DFT results

When tetragonal SnHgK2Se4 (space group I-42m) is calculated with r2SCAN+rVV10 and r2SCAN (remark: signs depend on the cell's orientation), the piezoelectric strain coefficient (d14) is 11.6 pC/N and the piezoelectric strain coefficient (d36) is 5.1 pC/N. When PKU-5 (Al4B6O15) is calculated with r²SCAN, the strongest infrared line is 1235 cm-1, the strongest infrared line's intensity is 3492 km/mol, the total infrared intensity is 22579 km/mol and the highest polar longitudinal frequency is 1499 cm-1. We ran HSE06 on monoclinic Mo2InCuO8 (space group C2/c) and found that its electronic permittivity is 7.17, its refractive index is 2.68, its birefringence is 0.470, its reflectance below the gap is 0.208 and its electronic polarisability is 22.0 Å³ per formula unit. We ran r²SCAN on monoclinic Al2GaAs3 (space group Cc) (remark: signs depend on the cell's orientation) and found that its piezoelectric strain coefficient (d11) is -0.8 pC/N, its piezoelectric strain coefficient (d12) is 0.8 pC/N, its piezoelectric strain coefficient (d13) is 0.0 pC/N, its piezoelectric strain coefficient (d15) is -1.2 pC/N, its piezoelectric strain coefficient (d24) is -1.1 pC/N and its piezoelectric strain coefficient (d26) is 1.7 pC/N.